Simulation summary

trigonal BiS (bismuth monosulfide) (P3̄m1), strained +3.6% in shear between [11̄00] and [0001] by r2SCAN+D3(BJ) => energy relative to the unstrained cell 2.222 meV/atom, shear stress 0.744 GPa
tetragonal Tl₂MnSiTe₄ (I4̄2m) by DFT-r2SCAN => computed band gap 0.91 eV